Simulation summary

- interstitial F at the Σ5 (310)[001] symmetric tilt grain boundary in L12 Al3Sc, 0.95 solute atoms per nm²: DFT (r2SCAN) (remark: not checked against measurements) segregation energy relative to the equivalent site in bulk Al3Sc (negative if bound), most stable site -1.47 eV